{"compound": "Ag2Au8Zn", "space_group": "C2/m", "method": "r2SCAN meta-GGA", "C_abs/V of a small sphere in water (400–700 nm) [μm²/μm³]": 34, "C_abs/V of a small sphere in water (700–1350 nm) [μm²/μm³]": 0.94}
{"compound": "ZrNiAuIn", "space_group": "F-43m", "method": "r2SCAN meta-GGA", "C_abs/V of a small sphere in water (400–700 nm) [μm²/μm³]": 13, "C_abs/V of a small sphere in water (700–1350 nm) [μm²/μm³]": 7.2}
{"compound": "La2RuAgN", "space_group": "P4/mmm", "method": "r2SCAN meta-GGA", "C_abs/V of a small sphere in water (400–700 nm) [μm²/μm³]": 24, "C_abs/V of a small sphere in water (700–1350 nm) [μm²/μm³]": 5.7}
{"compound": "Y2RhIr3Ge4", "space_group": "P-4m2", "method": "r2SCAN meta-GGA", "C_abs/V of a small sphere in water (400–700 nm) [μm²/μm³]": 19, "C_abs/V of a small sphere in water (700–1350 nm) [μm²/μm³]": 5.4}